Crystal, System, Method, Remark, "Minimum segregation energy over all sites, relative to a substitutional site in bulk TiSi2 (negative if bound) [eV]"
As substituting for Si at the (131) twin boundary in C54 TiSi2, "one solute atom per 0.73 nm², with a the shortest axis and c the longest", GGA-PBEsol, not checked against measurements, -0.03